Simulation summary

Formula, Case, Theory, Remark, Computed centre of the lowest majority-spin V d defect level in the gap relative to the valence-band edge [eV], Computed bottom of the lowest majority-spin V d level in the gap (above the valence band edge) [eV], "Computed upper edge of the lowest majority-spin V d gap state, relative to the VBM [eV]", Filling of the lowest in-gap V d level (majority spin) [%], Share on V of the lowest majority-spin V d level in the gap [%]
V-doped 3C-SiC (F-43m) with 3.12% of the C sites substituted (1.5×10²¹ cm⁻³), "ordered neutral dopants, r2SCAN lattice parameters of the pristine host, site symmetry 3m, spin-orbit coupling neglected", TASK on r²SCAN geometries, not checked against measurements; the valence band edge is ill-defined, 0.29, 0.10, 0.45, 100, 47